First-principles data

Within r2SCAN, Mo (space group Im-3m) (in tension along [111], other stresses relaxed) (remark: past the first instability in r2SCAN) is found to have a stiffness of the softest long-wavelength acoustic mode at a tensile strain of 22.5% of 32.8 GPa. Within r2SCAN, TaN (space group P-6m2) (WC-type structure, under a constant hydrostatic pressure of 4 GPa, in tension along [2-1-10], other stresses relaxed, stress and strain counted from the hydrostatic state) is found to have a stiffness of the softest long-wavelength acoustic mode at a tensile strain of 20% of 50.2 GPa. iridium (space group Fm-3m, no. 225) (in shear on (001) along [110], other stresses relaxed) was studied in r2SCAN (remark: past the first instability in r2SCAN), where its minimum eigenvalue of the acoustic tensor at 10.5% shear strain equals 113.3 GPa and its minimum eigenvalue of the acoustic tensor at 17.5% shear strain equals 7.1 GPa. Within r2SCAN, nickel monoaluminide (space group Pm-3m, no. 221) (in tension along [211], other stresses relaxed) is found to have a stiffness of the softest long-wavelength acoustic mode at a tensile strain of 17.5% of 13.9 GPa. Within r2SCAN, Al (space group Fm-3m) (under a constant hydrostatic pressure of 8 GPa, in tension along [111], other stresses relaxed, stress and strain counted from the hydrostatic state) (remark: past the first instability in r2SCAN) is found to have a stiffness of the softest long-wavelength acoustic mode at a tensile strain of 20% of -1.1 GPa and a stiffness of the softest long-wavelength acoustic mode at a tensile strain of 22.5% of -4.2 GPa. tungsten silicide (space group I4/mmm, no. 139) (C11b structure, in compression along [100], other stresses relaxed) was studied in r2SCAN, where its ρv² of the softest acoustic phonon as q → 0 (compressive strain ε = 8%) equals 144.3 GPa and its ρv² of the softest acoustic phonon as q → 0 (compressive strain ε = 10%) equals 126.8 GPa. titanium(III) nitride (space group Fm-3m, no. 225) (in tension along [110], other stresses relaxed) was studied in r2SCAN (remark: past the first instability in r2SCAN), where its stiffness of the softest long-wavelength acoustic mode at a tensile strain of 15% equals 56.9 GPa and its stiffness of the softest long-wavelength acoustic mode at a tensile strain of 25% equals 1.0 GPa. Within r2SCAN, ruthenium monoaluminide (space group Pm-3m, no. 221) (in shear on (112) along [11-1], other stresses relaxed) (remark: run without spin, though a magnetic state lies lower at the highest stress; past the first instability in r2SCAN) is found to have a minimum eigenvalue of the acoustic tensor at 21% shear strain of 34.2 GPa and a minimum eigenvalue of the acoustic tensor at 24.5% shear strain of 10.8 GPa. Within r2SCAN, elemental ruthenium (space group Fm-3m, no. 225) (in tension along [111], other stresses relaxed) (remark: past the first instability in r2SCAN) is found to have a stiffness of the softest long-wavelength acoustic mode at a tensile strain of 5% of 96.2 GPa, a stiffness of the softest long-wavelength acoustic mode at a tensile strain of 10% of 60.3 GPa and a stiffness of the softest long-wavelength acoustic mode at a tensile strain of 15% of 46.1 GPa.